At the WC level, the cesium aluminum silicide CsAlSi in P6̄m2 shows an elastic constant C44 of 11.96 GPa, a Poisson's ratio (Hill average) of 0.231, a longitudinal speed of sound in a polycrystal of 4.299 km/s, a transverse speed of sound in a polycrystal of 2.542 km/s and an elastic Debye temperature of 264.9 K.